Calculated properties

r2SCAN gives IrPt2PdSi4 (Pm) (+1% biaxial strain in the (001) plane) a volume per atom of 15.0 Å³ per atom. PET-OMAD-S (machine-learned potential) predicts that ReMoS₂Te₂ (Imm2) has a volume per atom of 21.4 Å³ per atom.